First-principles data

BaSrAuSb [P4/nmm], carriers: holes
functional: full matrix elements in PBEsol, on HSE06's bands
hole mobility μh (full matrix elements): 93 cm2/V·s

r-BN [R3m], carriers: holes
functional: full matrix elements in PBEsol, on HSE06's bands
remark: not converged
hole mobility μh (full matrix elements): 140 cm2/V·s